Calculated properties

| Crystal | Symmetry | Method | Density of states within about 0.4 eV of the Fermi energy [states/eV per atom] | Near-EF spin polarization [%] | Largest local spin magnetic moment μ_spin [μB] |
|---|---|---|---|---|---|
| orthorhombic intermetallic Fe3PtPdNi7 | Pmm2 | r2SCAN meta-GGA | 0.633 | -57.40 | 3.344 |